Simulation summary

Compound	Space group	System	Method	Result
AlKP2	No. 20	-	HSE06	computed min. direct gap 2.42 eV; density 2.15 g/cm3; ΔE vs. competing phases 40 meV atom⁻¹
PrMnNi4	F-43m	-	r2SCAN	V/N 14.3 A^3/atom
Gd2ThSiO4N2	Cmc21	(110) surface	r2SCAN	surface energy γ 1.22 J/m^2
AlTa3C	No. 63	(010) facet	r2SCAN	workfunction 4.33 eV